Simulation summary

1. Pt3NiCuAl3 [R3], neutral Al vacancy, 32-atom cell, from the pure elements: r2SCAN formation energy 2.75 eV
2. monoclinic Cs3IrF6 [No. 12], (010) surface plane, t_film = 12.8 Å: HSEsol+SOC electron affinity 1.21 eV
3. TaTi2O6 [P-31m]: PBEsol+SOC net magnetization 0.06 Bohr magnetons per atom
4. tetragonal Hf2NbSb [No. 123]: r2SCAN electronic DOS in a window of about ±0.4 eV centered on the Fermi energy 0.618 states/eV per atom
5. U3O8 [P-31m]: HSE06 (remark: doubtful) electronic DOS in a window of about ±0.4 eV centered on the Fermi energy 0.223 states/eV per atom, spin polarization around the Fermi energy 100 %
6. HfPdAgIn [F-43m]: r2SCAN average volume per atom 18.2 Å3/atom
7. orthorhombic Pd5Sn2 [No. 72]: PBEsol average volume per atom 16.4 Å3/atom
8. rhombohedral Al7P6Sb [No. 146], substitutional Ge on the P site (GeP) (site 2 of 2), on 1 of 24 sublattice sites: PBEsol+D3(BJ) calculated largest eigenvalue gap in the neighborhood of the Fermi level 0.933 eV, calculated energy gap between occupied and unoccupied states 0.000 eV
9. orthorhombic Hf2CrN3 [No. 71]: HSE12s calculated VBM–CBM gap 0.00 eV
10. tetragonal Mg2Sc2Co [No. 139], (110) surface plane, t_film = 8.8 Å: LDA maximum site-projected spin moment 0.000 μB
11. rhombohedral Ag4Al3 [No. 166], (11-20) surface plane, t_film = 7.2 Å: r2SCAN surface energy σ 1.03 J/m^2
12. cubic Ti3Ga [No. 223]: LDA electronic DOS in a window of about ±0.4 eV centered on the Fermi energy 1.345 states/eV per atom
13. tetragonal TiAgAl2 [No. 119], (100) surface plane, t_film = 3.9 Å: PBEsol workfunction 3.98 eV
14. hexagonal NaSrBi [No. 189], (10-10) surface plane, t_film = 14.4 Å: PBEsol electron affinity 2.72 eV
15. rhombohedral RbAgF2 [No. 166], (10-10) surface plane, t_film = 3.5 Å: HSE06 ionization energy 5.85 eV
16. triclinic SrBi2HfS5O [No. 1]: PBEsol mh* (harmonic average over directions) 0.741 m_e, energy of mixing ΔE_mix (reference states: SrBi2HfO6 and SrBi2HfS6, both in space group R3) -6.899 meV/atom
17. orthorhombic RhPt5 [No. 65], (100) surface plane, t_film = 7.8 Å: HSE06 electronic DOS in a window of about ±0.2 eV centered on the Fermi energy 1.024 states/eV per atom
18. Nb2V3Mo2 [R-3m]: PBEsol electronic DOS in a window of about ±0.2 eV centered on the Fermi energy 1.162 states/eV per atom
19. cubic MoMnFeAl [No. 216], (110) surface plane, t_film = 4.1 Å: PBEsol calculated VBM–CBM gap 0.00 eV
20. monoclinic Cd2Zn2STe3 [No. 6], substitutional Al on the Zn site (AlZn) (next to 4 Te), on 1 of 8 sublattice sites: r2SCAN (remark: doubtful) ΔE_sub 1.10 eV
21. rhombohedral Sb2Se2Te [No. 166], substitutional Ag on the Sb site (AgSb), on 1 of 14 sublattice sites: r²SCAN+D3(BJ) (remark: doubtful) ΔE_sub 0.64 eV
22. tetragonal ZrGe2N4 [No. 122]: PET-MAD-S 1.6 (machine-learned potential) average volume per atom 11.7 Å3/atom
23. niggliite (PtSn): HSE06 electronic DOS in a window of about ±0.4 eV centered on the Fermi energy 0.265 states/eV per atom
24. Sr2Pd4PSb3 [P-4m2]: r2SCAN lattice parameter a 4.603 Å, c 10.51 Å
25. orthorhombic In3Ga2Al3N8 [No. 35], neutral vacancy on the Ga sublattice (VGa) (site 1 of 2), supercell size: 32 atoms, reference: pure elements: r2SCAN (remark: doubtful: the cell, or its vacuum, may be too small for this result) formation energy 6.19 eV
26. tetragonal NaPoSe2 [No. 141]: r²SCAN+SOC electronic DOS in a window of about ±0.2 eV centered on the Fermi energy 0.240 states/eV per atom
27. rhombohedral Cu2MoBr6 [No. 148], 2D sheet, 1 monolayer: rVV10 formation enthalpy -0.58 eV per atom
28. tetragonal BaZnBiSb [No. 139], (100) surface plane, t_film = 6.8 Å: r2SCAN electronic DOS in a window of about ±0.2 eV centered on the Fermi energy 0.414 states/eV per atom
29. CsKAgSb [P21/m], neutral Sb interstitial, 32-atom cell: CAM-B3LYP (remark: doubtful) calculated largest eigenvalue gap in the neighborhood of the Fermi level 2.822 eV, calculated energy gap between occupied and unoccupied states 2.822 eV
30. Sn3Te2S2 [P-1], Se substituting for Te, 1 in 10: r²SCAN+D3(BJ) electronic DOS in a window of about ±0.4 eV centered on the Fermi energy 0.341 states/eV per atom
31. tetragonal Rb2RuCl4Br2 [No. 139], (100) surface plane, t_film = 3.6 Å: r2SCAN net magnetization 0.22 Bohr magnetons per atom
32. rhombohedral Ca3ScCoO6 [No. 167], substitutional Ni on the Co site (NiCo), on 1 of 4 sublattice sites: PBEsol lattice parameter a 9.094 Å, c 10.45 Å, doped-site bond distance d_avg, averaged over the 6 nearest neighbours 1.958 Å, per-atom volume change ΔV/V0 0.399 %